Computed values

SrS3 (Aea2, No. 41), lattice fixed to that of BaS3 / WC / calculated lowest direct band-gap energy E_dir 0.969 eV
GaBP2 (P-4m2), +1% uniaxial strain along [001] / PET-OMAD-S (machine-learned potential) / atomic volume 15.5 Å³ per atom
MgZn4Se4Te (Imm2, No. 44), lattice fixed to that of CdZn4Se4Te / PBE0 / calculated band gap 2.64 eV
CsRbLi2TiSe4 (P2, No. 3) / r²SCAN+D3(BJ) / atomic volume 28.8 Å³ per atom